Calculated properties

[DFT (LDA)] rubidium cadmium iridium chloride (RbCdIrCl₆) (No. 149), (112̄0)-oriented surface, 6.5 Å film: VBM depth below vacuum = 6.27 eV
[DFT (r2SCAN)] lanthanum ruthenium telluride (La₆RuTe₅) (No. 12), (100)-oriented surface, 11.0 Å film: density of electronic states g(E) within roughly 0.2 eV on either side of the Fermi level = 0.700 states/eV per atom
[DFT-PBEsol] intermetallic V₁₁Co (No. 71), (001)-oriented surface, 18.4 Å film: calculated energy gap = 0.00 eV
[DFT (r2SCAN)] intermetallic Fe₅NiAl₆ (No. 65), (010)-oriented surface, 12.1 Å film (remark: doubtful): work function Φ = 4.50 eV
[vdW-DF-C09] Al2PSb (Pmn21): cell volume per atom = 24.9 Å³/atom
[DFT (r2SCAN)] ZnSiO₃ (zinc metasilicate) (No. 160), (112̄0)-oriented surface, 9.4 Å film: EA = 3.74 eV
[TM] NiAl (nickel monoaluminide) (No. 164), indium substitutional on aluminum (InAl) (next to 9 Al and 3 Ni), 1 in 27 (remark: doubtful: the cells may be in different spin or electronic states, so their differences needn't come from the stated change): net spin magnetic moment per cell = 8.78 Bohr magnetons
[DFT-PBEsol] manganese aluminum silicide (Mn₂AlSi) (No. 123), (110)-oriented surface, 8.1 Å film: calculated energy gap = 0.00 eV
[hybrid DFT (HSE06)] Mg₂Cd₄S₃Se₃ (No. 156), neutral selenium interstitial (Seᵢ), 36-atom cell: largest displacement magnitude among host-lattice atoms = 1.208 Å
[GW (G0W0 from r2SCAN)] trirutile zinc tantalate: calculated energy gap = 4.41 eV [measured: ZnTa2O6 (Pbcn): band gap = 4.36 eV]
[vdW-DF3-opt2] Ti3Ru2Cu (P4/mmm), (101) surface, 8.7 Å film: work function Φ = 3.89 eV
[WC] intermetallic Ag₃In (No. 12), tin substitutional on indium (SnIn), 1 in 8: density of electronic states g(E) within roughly 0.4 eV on either side of the Fermi level = 0.305 states/eV per atom